Simulation summary

Q: What does SG4 give for RuCoAl2 (No. 65)?
A: The DOS within ~0.4 eV of E_F is 0.623 states/eV per atom, the G_Hill is 119.7 GPa, the E_VRH is 300.1 GPa, the stiffness matrix element C11 is 325.6 GPa, the stiffness matrix element C12 is 132.4 GPa and the stiffness matrix element C13 is 143.2 GPa.

Task: estimate the r²SCAN result for Nb2Ni3Si (P63/mmc).
Answer: DOS within ~0.4 eV of E_F 1.218 states/eV per atom

Task: estimate the PBEsol+SOC result for TaVFe (No. 74).
Answer: DOS within ~0.4 eV of E_F 1.185 states/eV per atom

Task: estimate the rVV10 result for I substituting for Te (site 4 of 5) in HfSeTe (No. 8) (1 of 10 replaced).
Answer: DOS within ~0.4 eV of E_F 0.282 states/eV per atom

Q: What does HSE06 give for TaRuNiCu (No. 47)?
A: The DOS within ~0.4 eV of E_F is 0.239 states/eV per atom.

Task: estimate the HSE06 result for Hf substituting for Sc (12-fold site) in Sc5Pd2Au (No. 140) (1 of 20 replaced).
Answer: DOS within ~0.4 eV of E_F 0.722 states/eV per atom

Task: estimate the MGGAC result for BaCaMgZn (F-43m).
Answer: DOS within ~0.4 eV of E_F 0.807 states/eV per atom

Q: What does r²SCAN give for Ca2Pd4AlGe3 (P-4m2)?
A: The DOS within ~0.4 eV of E_F is 0.490 states/eV per atom.

Q: What does r²SCAN give for Ni substituting for Pt (site 2 of 2) in FePt3 (No. 123) (1 of 24 replaced)?
A: The DOS within ~0.4 eV of E_F is 0.699 states/eV per atom, the electron spin polarization in an energy window around E_F is -1.38 % and the largest local magnetic moment (spin contribution) is 3.630 μB.

Task: estimate the rev-vdW-DF2 result for a neutral Zr vacancy defect in Zr3N (No. 167) (32-atom supercell).
Answer: DOS within ~0.4 eV of E_F 0.856 states/eV per atom

Q: What does PBEsol give for Ta2Ir6B (Fm-3m)?
A: The DOS within ~0.4 eV of E_F is 0.527 states/eV per atom.

Task: estimate the r2SCAN+rVV10 result for ZrIr2 (Fd-3m).
Answer: DOS within ~0.4 eV of E_F 0.922 states/eV per atom

Q: What does r²SCAN give for Sb substituting for Pd in 1T-palladium ditelluride (1 of 9 replaced) (remark: doubtful)?
A: The DOS within ~0.4 eV of E_F is 0.445 states/eV per atom.

Task: estimate the HSE06 result for Ti4SnC2P (P-6m2).
Answer: DOS within ~0.4 eV of E_F 0.271 states/eV per atom

Q: What does PBEsol give for PdPtAuZn (No. 139)?
A: The DOS within ~0.4 eV of E_F is 0.382 states/eV per atom and the energy relative to the composition-weighted average of Pd2AuZn and Pt2AuZn in their P4/mmm forms is -4.320 meV per atom.

Q: What does r²SCAN give for N substituting for C (next to 6 Zr) in YZr3C2S2 (No. 156) (1 of 8 replaced)?
A: The DOS within ~0.4 eV of E_F is 0.288 states/eV per atom.